First-principles data

When a (011)-oriented HgOS surface (Ama2, no. 40) is calculated with band alignment in G0W0 (on r²SCAN's bands), the IP (G0W0, most stable surface) is 7.87 eV and the G0W0 electron affinity is 4.50 eV.

When a (100)-oriented GaAl<sub>3</sub>O<sub>6</sub> surface (C2/m, no. 12) is calculated with G0W0@r²SCAN, with the vacuum from r²SCAN, the IP (G0W0, most stable surface) is 8.84 eV and the electron affinity χ of the lowest-energy surface from G_0W_0 is 1.88 eV.

We ran G0W0@r²SCAN, with the vacuum from r²SCAN on a (011)-oriented Li<sub>6</sub>Ba<sub>8</sub>Mg<sub>2</sub>NF<sub>23</sub> surface (Imm2, no. 44) (remark: from the mean of two faces 0.5 eV apart) and found that its IP (G0W0, most stable surface) is 3.82 eV and its G0W0 electron affinity is -0.93 eV.

When a (010)-oriented BiScO<sub>4</sub> surface (Cmmm, no. 65) is calculated with band alignment in G0W0 (on r²SCAN's bands), the IP (G0W0, most stable surface) is 8.70 eV and the G0W0 electron affinity is 6.71 eV.

When a (0001)-oriented Rb<sub>3</sub>BO<sub>3</sub> surface (R-3c, no. 167) is calculated with G0W0@r²SCAN, with the vacuum from r²SCAN, the IP (G0W0, most stable surface) is 3.15 eV and the G0W0 electron affinity is -1.30 eV.

We ran band alignment in G0W0 (on r²SCAN's bands) on a (010)-oriented SrTeO<sub>4</sub> surface (Pbcn, no. 60) (remark: about 1.4 eV more on a face of like energy) and found that its IP (G0W0, most stable surface) is 7.53 eV and its electron affinity χ of the lowest-energy surface from G_0W_0 is 2.09 eV.

When a (10-11)-oriented Rb<sub>4</sub>Y<sub>3</sub>BiO<sub>8</sub> surface (P6<sub>3</sub>/mmc, no. 194) is calculated with band alignment in G0W0 (on r²SCAN's bands) (remark: about 0.5 eV more on a face of like energy; a learned potential puts a cut that couldn't be used 0.08 J/m² lower), the IP (G0W0, most stable surface) is 4.82 eV and the G0W0 electron affinity is 0.30 eV.

When a (001)-oriented LiZn<sub>8</sub>GaSe<sub>2</sub>S<sub>8</sub> surface (P2<sub>1</sub>, no. 4) is calculated with band alignment in G0W0 (on r²SCAN's bands), the IP (G0W0, most stable surface) is 7.16 eV and the G0W0 electron affinity is 3.78 eV.

When the (010) surface of Ca2Y2HfSi3O13 (P-1) is calculated with band alignment in G0W0 (on r²SCAN's bands), the IP (G0W0, most stable surface) is 7.44 eV and the electron affinity χ of the lowest-energy surface from G_0W_0 is -0.27 eV.

When a (100)-oriented GeSiS<sub>3</sub> surface (P2<sub>1</sub>/c, no. 14) is calculated with band alignment in G0W0 (on r²SCAN's bands), the IP (G0W0, most stable surface) is 6.94 eV and the G0W0 electron affinity is 3.63 eV.

We ran band alignment in G0W0 (on r²SCAN's bands) on the (001) surface of RbLiBa2Th4CO3F12 (C2/m) (remark: from the mean of two faces 3.4 eV apart; the crystal distorts in a learned potential) and found that its IP (G0W0, most stable surface) is 5.63 eV and its G0W0 electron affinity is 1.78 eV.

When a (100)-oriented surface of gahnite (ZnAl<sub>2</sub>O<sub>4</sub>) is calculated with band alignment in G0W0 (on r²SCAN's bands), the IP (G0W0, most stable surface) is 8.40 eV and the electron affinity χ of the lowest-energy surface from G_0W_0 is 1.14 eV.

When a (311)-oriented Pb<sub>2</sub>TiO<sub>6</sub> surface (Pbcn, no. 60) is calculated with band alignment in G0W0 (on r²SCAN's bands), the IP (G0W0, most stable surface) is 8.57 eV and the G0W0 electron affinity is 6.59 eV.

When a (110)-oriented Ba<sub>3</sub>WO<sub>6</sub> surface (Fm-3m, no. 225) is calculated with band alignment in G0W0 (on r²SCAN's bands) (remark: the crystal distorts in a learned potential), the IP (G0W0, most stable surface) is 6.32 eV and the electron affinity χ of the lowest-energy surface from G_0W_0 is 1.81 eV.

When a (010)-oriented HgGaS<sub>2</sub>Cl surface (Pmn2<sub>1</sub>, no. 31) is calculated with band alignment in G0W0 (on r²SCAN's bands), the IP (G0W0, most stable surface) is 8.03 eV and the G0W0 electron affinity is 5.48 eV.

We ran band alignment in G0W0 (on r²SCAN's bands) on a (001)-oriented InPO<sub>3</sub> surface (P2<sub>1</sub>, no. 4) and found that its IP (G0W0, most stable surface) is 6.52 eV and its G0W0 electron affinity is 2.19 eV.